Computed values

compound & symmetry & system & theory & remark & result \\
\hline
α-cristobalite SiO2(101) with 4.9 NH2 per nm² & - & Si atom (in Cl5Si2; bonded to 2 Cl and Si, and to N of the surface) of the adsorbed product of the step N-H* + Si2Cl6 → N-Si(SiCl3)Cl2* + HCl (SiCl3 = trichlorosilyl), coverage 0.61 per nm² & PBEsol ΔSCF on r²SCAN+rVV10 geometries & not checked against measurements; one of several forms of this termination; the surface is metastable, as it has a lower form; the product may have lower forms & Si 2p3/2 binding energy shift relative to Si bonded to 3 Cl and Si in gas-phase Si2Cl6 -2.13 eV \\
GaAs & - & complex formed by a Zn substitutional on Ga and a B substitutional on Ga, charge -1, Cs symmetry, local vibrational mode: the highest of 3 & PBEsol at r²SCAN's lattice & - & harmonic vibrational frequency (64-site supercell, single k-point) 527 cm⁻¹ \\
H-covered Si(111) with one adatom bound to each topmost Si & - & etch step (*Si)SiBr3 + HBr(g) → *SiH + SiBr4(g) (HBr breaking the last Si-Si back bond), periodic slab with a lateral area of 1.15 nm² & r²SCAN+rVV10 & - & change in outward dipole moment per cell after the reaction step and removal of any gaseous product, relative to the surface before the step 0.18 e Å \\
bare Au(111) surface & - & reaction TiCl4 → TiCl3* + Cl* (dissociative adsorption), 1.16 nm² slab cell & transition-state theory on rev-vdW-DF2//r²SCAN+rVV10 & r2SCAN+rVV10 missed its lab check on barriers & log10 of the reaction rate per free site in s⁻¹ from the gas at 1 Torr and 100 °C -2.5; log10 of the reaction rate per free site in s⁻¹ from the gas at 1 Torr and 200 °C -1.7; log10 of the reaction rate per free site in s⁻¹ from the gas at 1 Torr and 300 °C -1.1; log10 of the reaction rate per free site in s⁻¹ from the gas at 1 Torr and 400 °C -0.7; lg(k/s⁻¹), adsorbed state → TS, at 100 °C 2.7; lg(k/s⁻¹), adsorbed state → TS, at 200 °C 4.7 \\
reaction Ru(C2H5)Cp(CO)2* + O* → Ru(cyclo[CCHCHCHCH])(C2H5)(CO)2* + OH* on Ru(10-11) & - & - & rev-vdW-DF2 & - & ZPE correction to the forward barrier -0.16 eV \\
clean MgO(100) surface & - & ordered monolayer of the carboxylic acid C13H26O2 (R-COOH → RCOO* + H*, R = dodecyl, H* on a surface anion) & optB88-vdW on rev-vdW-DF2 geometries & not checked against measurements; a small difference, which magnifies errors & grafting energy per additional molecule between grafting densities of 3.25 and 3.79 nm⁻² (negative = favourable) -3.0 eV; grafting energy per additional molecule between grafting densities of 3.79 and 4.55 nm⁻² (negative = favourable) -3.5 eV \\
tetragonal Al2Cu & I4/mcm, tetragonal & Sc substitutional on Cu & RPBE on r²SCAN geometries & not checked against measurements & solution energy of Sc relative to bulk Sc and bulk Cu 1.33 eV \\
clean (101)-oriented anatase-type TiO2 surface & - & surface Ti atom (bonded to 5 O, and to O of the adsorbate; 0.9 Å below the adsorbate-free surface's top heavy atom; one of 2 alike) beside intact adsorbed acetylacetone (enol), coverage 0.86 × 10¹⁴ cm⁻² & r²SCAN ΔSCF on r²SCAN+rVV10 geometries & its calibration, in a metal, may not carry over; less sure, as electrons probably drifted into a level that the hole pulls down; less sure for a transition metal in a compound & Ti 2p3/2 core ionization energy (relative to the vacuum level of the surface with no adsorbate, calibrated using one experimental peak) 463.27 eV \\